First-principles data

With DFT-r2SCAN, we obtain for α-BaO8P2Sn a net magnetic moment of 0.00 μB/atom.